Calculated properties

r2SCAN run on EuB2O4Cl [P-1, No. 2] finished: hole effective mass at 7° from the normal to the ac plane = 2.0 m0, effective hole mass parallel to a = 16 m0
r2SCAN+rVV10 run on K2InNpCl6 [C2/m, No. 12] finished: m* of holes at 5° from the normal to (100) = 5.8 m0